KLaMg2O4 (potassium lanthanum magnesium oxide) [P4/mmm], +3% biaxial strain in (001), no Poisson relaxation by GGA-PBEsol => average nearest-neighbour interatomic distance 2.249 Å, shortest center-to-vertex distance in the Mg coordination polyhedron 2.084 Å, maximum distance from Mg to its first-shell neighbors 2.084 Å
intermetallic AuCu3Sn4 [C2/m] by GGA-PBEsol => shortest center-to-vertex distance in the Cu coordination polyhedron 2.492 Å, maximum distance from Cu to its first-shell neighbors 2.767 Å
ordered VNiSn0.25Si0.75 [P-43m] by GGA-PBE => magnetic moment 0.33 μB per atom
Sc2BiAlO6 (scandium bismuth aluminum oxide) [P-6m2] by r²SCAN => density ρ 5.411 g/cm³, average nearest-neighbour interatomic distance 2.039 Å, cell length a 3.555 Å, c lattice constant 11.83 Å, ⟨d⟩ from the Bi site to its 3 NNs 2.053 Å
Rb3CuO2 [P21/c], +4.5% shear strain between [100] and [010] by GGA-PBEsol => effective mass of electrons 0.72 m_e
InSe, sheet, +4% uniaxial strain along a shortest lattice vector by rSCAN => VBM depth below vacuum 5.61 eV
Si2CGe [P3m1] by r²SCAN => near-Fermi-level density of states (DOS, window half-width ≈ 0.4 eV) 0.202 states/eV per atom
ordered Al0.5Ga0.5P0.75As0.25 [Pm], [100] axis strained uniaxially by -0.8% by PET-OMAD-S (machine-learned potential) => strain energy 0.604 meV per atom, tension-positive uniaxial stress -1.160 GPa